When RbCd4P2As (space group P4/mmm) is calculated with r²SCAN, the conduction-band effective mass is 0.10 m_e. When MgZnP (space group C2/m) is calculated with r²SCAN, the conduction-band effective mass is 0.37 m_e. We ran r2SCAN+D4 on Al2SSe2 (space group Imm2) and found that its conduction-band effective mass is 0.37 m_e. When ordered Hg₀.₂Cd₀.₆Zn₀.₂Te (space group R3m) is calculated with r²SCAN, the conduction-band effective mass is 0.06 m_e. We ran r²SCAN on Cu₂LiS₃SeV (space group Cm) (remark: doubtful) and found that its conduction-band effective mass is 2.91 m_e. We ran GGA-PBEsol on RbK3AuICl2 (space group Pm) and found that its conduction-band effective mass is 0.59 m_e. When BGa₃P₄ (space group P4̄m2) is calculated with GGA-PBEsol, the conduction-band effective mass is 0.32 m_e. When PbZnSSe (space group P63mc) is calculated with rVV10, the conduction-band effective mass is 0.29 m_e. We ran LDA on AsFS₅ (space group P1) and found that its conduction-band effective mass is 0.74 m_e. We ran r²SCAN on AgF₆RbSi (space group P312) and found that its conduction-band effective mass is 0.69 m_e. We ran rev-vdW-DF2 on GaNaP₂S₃Se₃ (space group P1) and found that its conduction-band effective mass is 0.35 m_e. We ran GGA-PBEsol on magnesium tin nitride (space group I4̄2d) and found that its conduction-band effective mass is 0.13 m_e. We ran GGA-PBEsol on Ca₄CdSrTe₆ (space group C2/m) (remark: doubtful) and found that its conduction-band effective mass is 1.03 m_e. When strontium thioaluminate (space group I422) is calculated with GGA-PBEsol, the conduction-band effective mass is 0.45 m_e. We ran HSE on Pb₂SSe₂Sn (space group I4mm) and found that its conduction-band effective mass is 0.31 m_e. We ran r2SCAN+D3(BJ) on Cs2Na3LiBiAs (space group Pm) and found that its conduction-band effective mass is 0.14 m_e. We ran GGA-PBEsol on I₅In₄Li (space group R3̄m) and found that its conduction-band effective mass is 0.33 m_e. When Al7PSb6 (space group I-4m2) is calculated with r2SCAN+D4, the conduction-band effective mass is 0.29 m_e. When LiS₂Sb (space group Pnma) is calculated with HSE06+D3(BJ), the conduction-band effective mass is 0.37 m_e. When ordered In₀.₈Al₀.₂Sb₀.₆As₀.₄ (space group Imm2) is calculated with TASK, the conduction-band effective mass is 0.05 m_e. When ordered Ga₀.₇₅Al₀.₂₅P₀.₅Sb₀.₅ (space group Cmm2) is calculated with r2SCAN+rVV10 (remark: doubtful), the conduction-band effective mass is 0.17 m_e. When FrKBrCl (space group P2/m) is calculated with mBEEF, the conduction-band effective mass is 0.42 m_e. We ran r2SCAN+SOC on BaCl₆CsGa (space group P312) and found that its conduction-band effective mass is 0.87 m_e. We ran HISS+SOC on AgHg₂InSe₄ (space group Cm) and found that its conduction-band effective mass is 0.07 m_e.